DFT results

Q: What does ωB97X-D3(BJ) give for gaseous WEtCl5⁺ (doublet, rearranged, cation of: pentachloro(ethyl)tungsten)?
A: The shortest tungsten–carbon distance is 3.610 Å and the shortest tungsten–chlorine distance is 2.199 Å.

Q: What does ωB97X-D3(BJ) give for gaseous W(CO)3(N2) (name: tricarbonyl(dinitrogen)tungsten)?
A: The shortest centre–ligand W–C bond distance is 1.921 Å, the maximum W–C distance (central atom to ligand) is 1.987 Å, the r(W-N) (center to ligand) is 2.142 Å, the smallest C–W–C bond angle is 86 deg, the max. bond angle C-W-C is 87 deg and the minimum C-W-N angle is 94 deg.

Task: estimate the ωB97X-D3(BJ) result for gaseous W(C6H6)(CO)3 (name: (benzene)tricarbonyltungsten).
Answer: shortest centre–ligand W–C bond distance 1.996 Å, maximum W–C distance (central atom to ligand) 2.325 Å, smallest C–W–C bond angle 88 deg, max. bond angle C-W-C 89 deg and C-W-C6H6 angle 126 degrees

Q: What does ωB97X-D3(BJ) give for gaseous WCp(CO)⁻ (singlet, anion of: carbonyl(cyclopentadienyl)tungsten) (remark: a ground state's spin is unsure; the ion may have a lower form)?
A: The shortest centre–ligand W–C bond distance is 1.899 Å, the maximum W–C distance (central atom to ligand) is 2.384 Å and the C–W–Cp bond angle is 119 deg.

Q: What does ωB97X-D3(BJ) give for gaseous W(CO)5(CNMe)⁺ (doublet, cation of: pentacarbonyl(methyl isocyanide)tungsten)?
A: The shortest centre–ligand W–C bond distance is 2.098 Å, the maximum W–C distance (central atom to ligand) is 2.170 Å, the smallest C–W–C bond angle is 84 deg and the max. bond angle C-W-C is 180 deg.